| Compound | Case | Functional | Remark | Log10 of the uptake rate on Cu(111) over that on SiOCH (150 °C) | Log10 of the uptake rate on Cu(111) over that on SiOCH (250 °C) | Log10 of the uptake rate on Cu(111) over that on SiOCH (350 °C) |
|---|---|---|---|---|---|---|
| bare Cu(111) versus methylated amorphous SiO2 (a model of SiOCH), with 2.8 Si-CH3 and 1.4 OH per nm² | initial uptake of bis(cyclopentadienyl)cobalt after the inhibitor (dimethylamino)trimethylsilane (100 Pa; a full layer wherever it stays), precursor at 10 Pa | transition-state theory on rev-vdW-DF2//r2SCAN+rVV10 (no better than guessing on published processes) | this method missed its lab check on sticking probabilities; first steps on ideal surfaces, not a film's selectivity; one patch of a glass that a learned potential made; the slab may have a lower form; this approach missed its lab check on selectivity; uptake on Cu(111) may be too high | 14.1 | 11.1 | 9.1 |